DFT results

rev-vdW-DF2 run on surface reaction BHF2_ads → BHF_ads + F_ads on single-crystal Ru(0001) (remark: this method missed its lab check; a reactant or product has no intact minimum) finished: activation barrier from the adsorbed reactant = 0.68 eV, energy of the transition state relative to the gas-phase reactant = -0.29 eV
r²SCAN+rVV10//rev-vdW-DF2 run on the reaction MoOI4* → MoOI3* + I* on Si-terminated Mo3Si(110) (remark: the same calculation in rev-vdW-DF2 missed its lab check) finished: activation barrier from the adsorbed reactant = 0.23 eV, energy of the transition state relative to the gas-phase reactant = -4.39 eV
optB88-vdW//rev-vdW-DF2 run on *AlHF → *AlF + *H on Al3Ti(110) (Al-terminated) (remark: the same calculation in rev-vdW-DF2 missed its lab check) finished: activation barrier from the adsorbed reactant = 0.47 eV
r²SCAN+rVV10//rev-vdW-DF2 run on CN(ads) → C(ads) + N(ads) on Mo(110) covered with 10.7 O atoms nm⁻², surface cell area 1.12 nm² (remark: the same calculation in rev-vdW-DF2 missed its lab check on clean surfaces' barriers; the layer has a lower arrangement that the search missed; the barrier may be far too high, as the path may not begin at the reactant's lowest pose; the surface itself rearranges; the layer rearranges into a higher form than its reference, and a lower one may exist) finished: activation barrier from the adsorbed reactant = 1.59 eV, energy of the transition state less that on the clean surface, both relative to the gas = 0.88 eV
r²SCAN+rVV10//rev-vdW-DF2 run on the reaction AlH3(N(CH3)3)* → AlH2(N(CH3)3)* + H* on Al/Ni-terminated NiAl(110) precovered with 4.3 CO per nm², 0.94 nm² cell (remark: the same calculation in rev-vdW-DF2 missed its lab check on clean surfaces' barriers) finished: activation barrier from the adsorbed reactant = 0.02 eV, energy of the transition state relative to the gas-phase reactant = -2.42 eV, energy of the transition state less that on the clean surface, both relative to the gas = -0.17 eV
rev-vdW-DF2 run on surface reaction CH3C(CH2)(CH3)NH2_ads → CH3C(CH)(CH3)NH2_ads + H_ads on single-crystal Rh(111) (remark: this method missed its lab check) finished: activation barrier from the adsorbed reactant = 0.33 eV
r²SCAN+rVV10//rev-vdW-DF2 run on Ta(CH3)Cl4(ads) → TaCl4(ads) + CH3(ads) on Al3Ta(110) with Al termination (remark: the same calculation in rev-vdW-DF2 missed its lab check) finished: activation barrier from the adsorbed reactant = 0.61 eV
RPBE//rev-vdW-DF2 run on *CH3OH → *CH2OH + *H on RuAl(100) (Al-terminated) finished: activation barrier from the adsorbed reactant = 1.59 eV, energy of the transition state relative to the gas-phase reactant = 1.29 eV
rev-vdW-DF2 run on reaction SiClF* → SiF* + Cl* on Ru/Si-terminated CsCl-type RuSi(110) (remark: this method missed its lab check) finished: activation barrier from the adsorbed reactant = 0.60 eV
r²SCAN+rVV10//rev-vdW-DF2 run on the reaction Al(acac)Cl* → Al(acac)* + Cl* on Al/Co-terminated CoAl(110), acac: acetylacetonate (remark: the same calculation in rev-vdW-DF2 missed its lab check; the program warned about an electronic state; the slab's lower magnetic state isn't used) finished: activation barrier from the adsorbed reactant = 0.47 eV
RPBE//rev-vdW-DF2 run on *SiFI2 → *SiI2 + *F on CoSi2(111) (Si-terminated) finished: activation barrier from the adsorbed reactant = 0.48 eV
RPBE//rev-vdW-DF2 run on reaction SiCl* → Cl* + Si* on Ni/Si-terminated NiSi(010) (axes b < a < c) (remark: the saddle is mainly another motion than the bond's breaking) finished: activation barrier from the adsorbed reactant = 0.63 eV
r²SCAN+rVV10//rev-vdW-DF2 run on surface reaction NHNH_ads → NHN_ads + H_ads on single-crystal Pt(111) (remark: the same calculation in rev-vdW-DF2 missed its lab check) finished: activation barrier from the adsorbed reactant = 0.79 eV, energy of the transition state relative to the gas-phase reactant = -1.19 eV
optB88-vdW//rev-vdW-DF2 run on the reaction cyclo[CCHCHCHCHCHCHCH]* → CHCHCHCHCCHCHCH* on Al-terminated θ-CuAl2(001) (remark: the same calculation in rev-vdW-DF2 missed its lab check; the surface itself rearranges) finished: activation barrier from the adsorbed reactant = 1.15 eV
RPBE//rev-vdW-DF2 run on dissociation of adsorbed CH2OH into adsorbed HCHO and H on the Hf/N-terminated HfN(100) surface (remark: the program warned about an electronic state) finished: activation barrier from the adsorbed reactant = 0.69 eV
rev-vdW-DF2 run on SiClF2* dissociation to SiClF* + F* on Ni-terminated δ-Ni2Si(100) (cell axes ordered b < a < c) (remark: this method missed its lab check) finished: activation barrier from the adsorbed reactant = 1.02 eV
optB88-vdW//rev-vdW-DF2 run on surface reaction CCCHO_ads → CCCO_ads + H_ads on single-crystal Cu(111) (remark: the same calculation in rev-vdW-DF2 missed its lab check) finished: activation barrier from the adsorbed reactant = 1.17 eV
rev-vdW-DF2 run on IrO(acac)* dissociation to Ir(acac)* + O* on the (211) surface of iridium, acac: acetylacetonate (remark: this method missed its lab check; the barrier may be too low, as DFT didn't follow the whole path) finished: activation barrier from the adsorbed reactant = 0.59 eV
rev-vdW-DF2 run on the reaction SiH2Cl* → SiHCl* + H* on Si-terminated ZrSi2(021) (axes c < a < b) (remark: this method missed its lab check) finished: activation barrier from the adsorbed reactant = 0.45 eV
optB88-vdW//rev-vdW-DF2 run on adsorbed HF splitting into F* and H* on Si-terminated MnP-type RhSi(011) (cell axes ordered b < a < c) (remark: the same calculation in rev-vdW-DF2 missed its lab check) finished: activation barrier from the adsorbed reactant = 0.17 eV, energy of the transition state relative to the gas-phase reactant = -0.16 eV
optB88-vdW//rev-vdW-DF2 run on CCN* → CN* + C* on Si-terminated TiSi2(111) in the C54 structure (remark: the same calculation in rev-vdW-DF2 missed its lab check; the surface itself rearranges) finished: activation barrier from the adsorbed reactant = 0.88 eV
RPBE//rev-vdW-DF2 run on the reaction Al(N(CH3)2)F* → Al(N(CH3)2)* + F* on Al/Rh-terminated RhAl(110) finished: activation barrier from the adsorbed reactant = 0.83 eV
RPBE//rev-vdW-DF2 run on dissociation of adsorbed CH3CHCH2 into adsorbed CH2CHCH2 and H on the Co/Si-terminated CoSi(100) surface finished: activation barrier from the adsorbed reactant = 0.76 eV, energy of the transition state relative to the gas-phase reactant = 0.27 eV
optB88-vdW//rev-vdW-DF2 run on Ta(NH2)I* dissociation to Ta(NH2)* + I* over ε-TaN(10-11) with N termination (remark: the same calculation in rev-vdW-DF2 missed its lab check) finished: activation barrier from the adsorbed reactant = 0.13 eV
rev-vdW-DF2 run on the reaction HCl* → Cl* + H* on Mo/Si-terminated tetragonal MoSi2(110) (remark: this method missed its lab check; the saddle is mainly another motion than the bond's breaking) finished: activation barrier from the adsorbed reactant = 0.03 eV, energy of the transition state relative to the gas-phase reactant = -0.48 eV
r²SCAN+rVV10//rev-vdW-DF2 run on reaction Mo(N(CH3)2)2* → Mo(N(CH3)2)* + N(CH3)2* on Mo/N-terminated β-Mo2N(001) (remark: the same calculation in rev-vdW-DF2 missed its lab check; the saddle has no imaginary mode on a rigid slab; an earlier saddle may be higher) finished: activation barrier from the adsorbed reactant = 1.11 eV
optB88-vdW//rev-vdW-DF2 run on breakdown of SiH2(CH3)2 already adsorbed on cobalt (0001) into SiH2CH3* and CH3* (remark: the same calculation in rev-vdW-DF2 missed its lab check; the path may rise further; it probably has a faster way to split; only an estimate, as no saddle converged; further bonds break past the saddle) finished: activation barrier from the adsorbed reactant = 0.08 eV, energy of the transition state relative to the gas-phase reactant = -0.31 eV
r²SCAN+rVV10//rev-vdW-DF2 run on dissociation of adsorbed SiH2Cl2 into adsorbed SiH2Cl and Cl on the Si/Ti-terminated Ti5Si3(0001) surface (remark: the same calculation in rev-vdW-DF2 missed its lab check; run without spin, with rev-vdW-DF2's change with spin added; the program warned about an electronic state; the barrier may be too low, as DFT didn't follow the whole path; it probably has a faster way to split) finished: activation barrier from the adsorbed reactant = 0.09 eV, energy of the transition state relative to the gas-phase reactant = -2.74 eV
RPBE//rev-vdW-DF2 run on surface reaction SiCl3_ads → SiCl2_ads + Cl_ads on single-crystal W(110) finished: activation barrier from the adsorbed reactant = 0.12 eV
RPBE//rev-vdW-DF2 run on elementary step *Nb(N(CH3)2)5 → *Nb(N(CH3)2)4 + *N(CH3)2 over the Si-terminated NbSi2 (10-12) facet (remark: an earlier saddle may be higher; the reactant is unbound in this method, so this means little) finished: activation barrier from the adsorbed reactant = 0.85 eV
RPBE//rev-vdW-DF2 run on reaction Sc(Me-amd)Cp2* → ScCp2* + Me-amd* on Al/Sc-terminated Al3Sc(111), Me-amd: N,N'-dimethylacetamidinate (remark: only an estimate, as no saddle converged; the reactant is unbound in this method, so this means little) finished: activation barrier from the adsorbed reactant = 1.12 eV
r²SCAN+rVV10//rev-vdW-DF2 run on *CH3 → *CH2 + *H on TaSi2(10-12) (Si-terminated) (remark: the same calculation in rev-vdW-DF2 missed its lab check) finished: activation barrier from the adsorbed reactant = 0.86 eV